Simulation summary

Within r2SCAN+rVV10, a rearranged form of bare C54-TiSi2(001), after adsorbing 0.6 N per nm² (1.57 nm² supercell) (remark: a rebuilt layer, which a real surface needn't reach; from a provisional projection) is found to have a mean ICOHP before surface modification of the Ti–Si and Ti–Ti backbonds that stay unbroken (surface Ti that binds 1 of the added N atoms) of -1.78 eV and an ICOHP averaged over the intact back bonds from surface Ti carrying 1 added N to its Si and Ti neighbors, after modification of -1.67 eV.